Computed values

According to r2SCAN+rVV10 with HSE06 band edges, Cd on Sc's site in CdSc2Se4 (Fd-3m) (in the growth that favours it most) has a formation energy at the VBM for charge state 0 of 1.36 eV and a formation energy at the VBM for charge state -1 of 1.40 eV. According to r2SCAN with HSE06 band edges, neodymium-site hafnium in Nd(SO4)(OH) (P2_1/c) (defect formation energy minimized over growth conditions) has a formation energy at the VBM for charge state +1 of -1.83 eV, a formation energy at the VBM for charge state 0 of 3.89 eV and a formation energy at the VBM for charge state -1 of 8.58 eV. At the r2SCAN with HSE06 band edges level, sulfur-site nitrogen in KCu4AsS4 (P2_1) (under growth conditions most conducive to the defect, on the 2a site at (0.04, 0.44, 0.6)) shows a formation energy at the VBM for charge state +1 of 3.54 eV, a formation energy at the VBM for charge state 0 of 3.32 eV and a formation energy at the VBM for charge state -1 of 3.47 eV. At the r2SCAN with HSE06 band edges level, a vacant ruthenium site in FeSi-type RuSi (P2_13) (defect formation energy minimized over growth conditions) shows a formation energy at the VBM for charge state 0 of 1.40 eV, a formation energy at the VBM for charge state -1 of 1.41 eV and a formation energy at the VBM for charge state -2 of 1.45 eV.